Computed values

Calculations on a nanosheet of monoclinic Pt2ZrS2Se4 [Cm, No. 8] (1 layer) with optB88-vdW yield a CBM effective mass of 0.74 m₀.
With r²SCAN, we obtain for monoclinic Sn7SiC4Ge4 [Cm, No. 8] a DOS within ~0.4 eV of E_F of 0.074 states/eV per atom and an enthalpy of mixing ΔH_mix from the Pmc21 end members Si2CGe and Sn2CGe of -0.968 meV atom⁻¹.
Calculations on a nanosheet of trigonal GaHgTeI [P3m1, No. 156] (1 layer) with rVV10 yield a cleavage energy E_cl of 0.33 J m⁻².
With GGA-PBEsol, we obtain for Hg_In in rhombohedral Al6InSb7 [R3m, No. 160] (1 in 4) a substitutional energy of 0.53 eV.
With GW (G0W0 from HSE06), we obtain for rhombohedral GaAl3Zn2Se8 [R-3m, No. 166] a calculated electronic band gap of 1.86 eV.
Calculations on a thin film exposing the (110) face of AlZnAuSc (about 9 Å thick, with Hg for the outermost Zn) with r²SCAN yield a work function Φ of 4.25 eV.
With HSE, we obtain for irarsite (IrAsS) [P213, No. 198] a V/N of 16.1 Å3/atom.
Calculations on the (11-20) surface plane of rhombohedral Ga2In3As2Sb3 [R3m, No. 160] (4.4 Å film) with r²SCAN yield a nearest-neighbor distance averaged over all atoms of 2.569 Å, a slab thickness between the outermost nuclei of 3.161 Å and a minimum distance between any two atoms of 2.421 Å.
With MACE-MPA-0 (machine-learned potential), we obtain for neutral O_i in orthorhombic Ga2In2P3As [Amm2, No. 38] (32-atom cell, from the pure elements) an E_form of -1.51 eV.
With HISS, we obtain for Zr_La (site 2 of 2) in rhombohedral RhIr2RuLa6 [R3, No. 146] (1 in 18) a DOS within ~0.4 eV of E_F of 0.461 states/eV per atom.
With GGA-PBEsol, we obtain for the (10-10) surface of Hf6PtSe2 [P-62m] (12.8 Å film) a work function Φ of 3.81 eV.
Calculations on the (10-10) surface plane of trigonal CuCoRu [P-3m1, No. 164] (4.5 Å film) with GGA-PBEsol yield an E_surf of 2.59 J m⁻².
With DFT-LDA, we obtain for Sb substituting for Ta in Ta4N5 [I4/m] (6.25% Sb) a DOS within ~0.4 eV of E_F of 0.207 states/eV per atom.
Calculations on Co_Pt in tetragonal PtRuHfSi2 [I-4m2, No. 119] (1 in 5) with GGA-PBEsol yield a DOS within ~0.4 eV of E_F of 0.378 states/eV per atom.
Calculations on a neutral Si vacancy in a sheet of Hf2SiAsTe2 (54-atom cell) with r²SCAN (remark: doubtful) yield a work function Φ of 4.53 eV.
With TPSS, we obtain for orthorhombic PtSbSe [Pmn21, No. 31] (remark: doubtful: the average over energy may be far from the value at the Fermi level itself, and can even change the other way) a DOS within ~0.4 eV of E_F of 0.444 states/eV per atom.